{"formula": "(001) Pt2Cu surface", "sg": "Pnma, orthorhombic", "case": "slab thickness = 4.1 Å", "xc": "HSE06", "density of states N(E) averaged over approximately EF ± 0.2 eV [states/eV per atom]": 0.803}